We ran r2SCAN meta-GGA on LiMg$_{4}$Os$_{2}$H$_{13}$ [P6$_{3}$/mmc, No. 194] (remark: has imaginary modes) and found that its most imaginary phonon frequency is -52 cm-1 and its highest phonon frequency is 2121 cm-1.